DFT results

formula & space group & system & method & remark & surface energy γ [J/m^2] \\
\hline
Mo8TaTi3(001) surface & Immm & 14.3 Å thick & r²SCAN+SOC & doubtful: it includes the strain energy of another functional's geometry & 3.81 \\
LaRu2GeN & Cmcm & (100) surface, 5.9 Å film & rev-vdW-DF2 & doubtful: it includes the strain energy of another functional's geometry & 1.91 \\